DFT results

DFT (r2SCAN) run on Ba1 C2 Ca1 O6 in P321, trigonal, absolute temperature 300 K finished: upper cut-off frequency enclosing 50% of the integrated spectral thermal conductivity κ(ω) = 49 1/cm, upper cut-off frequency enclosing 90% of the integrated spectral thermal conductivity κ(ω) = 135 1/cm
DFT (r2SCAN) run on As2 La1 Li3 in P-3m1, trigonal, absolute temperature 300 K finished: upper cut-off frequency enclosing 50% of the integrated spectral thermal conductivity κ(ω) = 57 1/cm, upper cut-off frequency enclosing 90% of the integrated spectral thermal conductivity κ(ω) = 128 1/cm
DFT (r2SCAN) run on Ag2CdSiTeS3 in Cm (remark: signs depend on the cell's orientation) finished: purely electronic Pockels coefficient r51 = -2.03 pm/V, purely electronic Pockels coefficient r13 = -2.01 pm/V, purely electronic Pockels coefficient r42 = -0.27 pm/V, purely electronic Pockels coefficient r53 = -1.19 pm/V, purely electronic Pockels coefficient r11 = -0.68 pm/V, purely electronic Pockels coefficient r31 = -1.17 pm/V
DFT (r2SCAN) run on Gd5 Pb3 in P6_3/mcm, hexagonal finished: Gd phonon band center = 85 1/cm, Pb phonon band center = 80 1/cm